DFT results

GaAs (space group F-43m) doped with Zr to 1.4×10²¹ cm⁻³ (6.25% substitution of Ga), periodic array of neutral dopants, at the undoped r2SCAN lattice, no spin-orbit coupling; HSE06 on r2SCAN geometries (remark: not checked against measurements); shift of the valence band edge on doping (aligned at the host's cores) -0.216 eV; spectral weight kept by the valence band edge 90 %; share of the valence band edge on Zr 5.1 %; spin splitting of the valence band edge (minority minus majority) 0.019 eV; shift of the conduction band edge on doping (aligned at the host's cores) 0.127 eV; spectral weight kept by the conduction band edge 87 %
pristine monoclinic ZrO2(-111), C atom (bonded to O, and to Zr of the surface) of intact adsorbed CO, coverage 0.75 per nm²; r2SCAN on r2SCAN+rVV10 geometries (remark: less sure, as electrons probably drifted into a level that the hole pulls down); Bader charge of C (with the core hole, counting its charge) 0.75 e; adsorbate's gain of Bader electrons with the core hole (which overstates the charge transfer) 0.65
a-Al2O3 on a-InGaZnO4, Fe on Ga's site with added H (charge +1; spin moment 5 μB; 1.6 Å into the amorphous InGaZnO4 from the interface; nearest its centre are Zn at 1.5 Å, O at 1.6 Å and O at 2.0 Å) in a stack; PBEsol on HSE06 geometries (remark: atoms' shifts narrowly missed their lab check; one small model of the interface); initial-state Ga 2p binding-energy shift caused by the defect (one atom 2.7 Å from the defect's centre) 0.25 eV; initial-state Ga 2p binding-energy shift caused by the defect (one atom 3.1 Å from the defect's centre) 0.61 eV; initial-state Al 2p binding-energy shift caused by the defect (one atom 3.8 Å from the defect's centre) 0.38 eV; initial-state O 1s binding-energy shift caused by the defect (one atom 3.8 Å from the defect's centre) 0.30 eV; initial-state O 1s binding-energy shift caused by the defect (one atom 3.9 Å from the defect's centre, the lower in value of 2 sorts there) 0.31 eV; initial-state O 1s binding-energy shift caused by the defect (one atom 3.9 Å from the defect's centre, the higher in value of 2 sorts there) 0.67 eV
F/NH-terminated β-Si3N4(0001) (6.0 F/nm², 6.0 NH/nm²) after adsorption of 1.3 HF/nm², removal of one surface atom as NH3(g), 1.50 nm² cell; r2SCAN+rVV10 (remark: not checked against measurements; a rebuilt layer, which a real surface needn't reach; an upper bound); removal energy (at the easiest site found, with any ligands taken from the surface) 3.88 eV
bare Pd(111), intact adsorbed hexafluoroacetylacetone (enol), coverage 0.95 per nm²; r2SCAN on r2SCAN+rVV10 geometries; work function with the adsorbate 5.47 eV
cubic iridium (Ir) (Fm-3m), (5 5 -1) surface plane, unreconstructed, vicinal to (110); r2SCAN+rVV10 on rescaled PBEsol geometries (remark: not checked against measurements); work function 5.1 eV
pristine Mo(110), band of the C-H stretch of CH2 bonded to C and three Mo (the lower in wavenumber of 2 such; one mode per cell) at the reacting site after the step Et* → CH2=CH2* + H* (earlier: Et is adsorbed alone), 1.1 nm² cell; PBEsol (remark: the product may have lower forms); mean length of the stretching bonds 1.166 Å
SiF3 adsorbed on Ru/Si-terminated CsCl-type RuSi(110) precovered with 14.4 Si per nm², 0.97 nm² cell; rev-vdW-DF2; net Bader charge on the adsorbate -0.36 e; work function change on adsorption 0.81 eV; highest harmonic wavenumber of the adsorbate 892 cm-1
4H-silicon carbide, vacancy-Al pair (V_Si–Al_Si), on the hexagonal site of Si and the quasi-cubic site of Si, net spin 1 μB at charge 0 and 2 μB at charge -1, in a metastable form at charge 0; DD-r2SCAN + one-dimensional multiphonon theory with HSE06 coupling (remark: the same atoms are lower as another defect; may be a broken-symmetry spin state; the spin is unsure; the pair isn't bound at some charges; other routes probably dominate; such values missed their lab check badly, and real capture can be far faster); direct multiphonon capture cross-section at 300 K (hole capture at charge -1) 1.1e-15 cm²
ordered Hf0.5Zr0.5O2 (Pc), Si-Si pair (Si_Hf–Si_Hf), polar orthorhombic phase, Hf and Zr in alternate (001) planes, charge -1, spin 1/2, about C1 symmetry; r2SCAN on HSE06 geometries (remark: this charge is never the stable one); net spin on all the Hf atoms 0.13 electrons; net spin on all the O atoms 0.27 electrons; net spin on all the Si atoms 0.00 electrons; net spin on all the Zr atoms 0.60 electrons
SnO2 in non-crystalline form, one Ne atom, at one cell's lowest site, centred 2.38 Å from the nearest atom of the undisturbed glass, closest contact Ne to O 2.49 Å; PBE0-D3(BJ) on r2SCAN+rVV10 geometries (remark: not checked against measurements; a learned potential made the glass); solution energy (from the free gas, negative if bound) 0.33 eV
amorphous Ga-Zn oxide (Ga:Zn = 5:1), O atom (bonded to 3 Ga; 2.97 Å from the defect) at an O vacancy (charge +2; the missing O was bonded to 3 Ga; nearest metals Ga at 1.9 Å, Ga at 2.6 Å, Ga at 2.8 Å, Ga at 3.0 Å and Ga at 3.0 Å); r2SCAN (remark: not checked against measurements; a learned potential made the glass; includes a lasting rearrangement of the glass; without the cell's charged background, about 0.2 eV higher per unit of positive charge; with the core hole its sign may differ); initial-state O 1s binding-energy shift (relative to its element's mean in the defect-free film) -0.44 eV; initial-state O 1s binding-energy shift (relative to the same atom without the defect) -0.02 eV
SiH3OCH(CH3)2 adsorbed on the (131) surface of C54-phase TiSi2 with mixed Si/Ti termination (lattice parameters a < b < c); rev-vdW-DF2 (remark: this method missed its lab check; some starts fell apart, so it may be short-lived); adsorption energy (negative if bound) -1.92 eV; formation energy (against CH4(g), H2O(g), SiH4(g) and H2(g)) -0.48 eV
the reaction cyclo[C(CH3)N(CH3)SiHN(CH3)]* → cyclo[C(CH3)N(CH3)SiN(CH3)]* + H* on Ni(111); harmonic transition-state theory on optB88-vdW//rev-vdW-DF2 (remark: the same calculation in rev-vdW-DF2 missed its lab check on barriers; the barrier may be far too high, as the top wasn't joined to the reactant; no saddle, as the path falls straight to the products); log10 of the forward rate constant in s⁻¹ (200 °C) 8.8; log10 of the forward rate constant in s⁻¹ (300 °C) 9.3; log10 of the forward rate constant in s⁻¹ (400 °C) 9.7; log10 of the backward rate constant in s⁻¹ (300 °C, per site at unit coverages) 6.0
sodium and aluminum co-doped ZnO, rocksalt phase, at 4.17% and 4.17% of the cation sites, respectively, stress-free, one quasi-random Zn44Na2Al2O48 cell; r2SCAN+rVV10; effective coordination number of O 5.8; mean bond length of O 2.115 Å
bixbyite indium oxide, Mg-Hf pair (Mg_In–Hf_In), charge +1, spin 1/2, on the In site with 6 O at a mean 2.18 Å and the In site with 6 O at a mean 2.19 Å, about C1 symmetry, nucleus: In with 5 O at 2.09 to 2.19 Å, 2.58 Å from the atom with the most spin; PBEsol on HSE06 geometries; quadrupole coupling eQVzz/h of ¹¹⁵In 130 MHz; net spin on the atom (in its Voronoi cell) -0.001 electrons